{"compound": "CdAl4Sb4S", "space_group": "R3m", "system": "C on Sb's site, site 3a at 0 0 0.74, in the growth that favours it most", "method": "r2SCAN+rVV10 with HSE06 band edges", "formation energy E_f of the defect with charge 0 for a Fermi level at the top of the valence band [eV]": 2.69, "formation energy E_f of the defect with charge -1 for a Fermi level at the top of the valence band [eV]": 2.74}
{"compound": "Cl6MgPu", "space_group": "C2/m, monoclinic", "method": "r2SCAN+rVV10", "energy of exfoliation [meV/Å^2]": 12.5, "E_exf [meV per atom]": 61, "ionisation energy of the monolayer [eV]": 7.83}
{"compound": "Hg3MgS4", "space_group": "P-43m, cubic", "system": "S monovacancy", "method": "HSE", "E(0/2+) - E_VBM [eV]": 1.24, "E_CBM - E(0/2+) [eV]": 0.13}
{"compound": "LiMn2O4 (lithium manganese(III,IV) oxide)", "space_group": "C2/m, monoclinic", "system": "(1 1 0) facet, top layer half a layer of Mn, then Li, from the bulk band edges", "method": "r2SCAN+U", "E_vac − E_CBM [eV]": 3.1}